DFT results

At the SCAN level, LaMnGa3 in Pm-3m shows a ρ_calc of 6.66 g/cc and a density of states at the Fermi energy of 0.30 per eV per atom.